Computed values

## SrPd2Al3 [P6/mmm]
PET-MAD-S 1.6 (machine-learned potential) results
volume: 18.8 Å³/atom

## ordered Ge₃.₅Si₂.₅C [R3m]
optPBE-vdW results
volume: 19.4 Å³/atom

## AlZrZnSn [Pmmm]
PBEsol results
volume: 18.3 Å³/atom

## TiRhCu₂Al₈ [P422]
optB88-vdW results
volume: 16.3 Å³/atom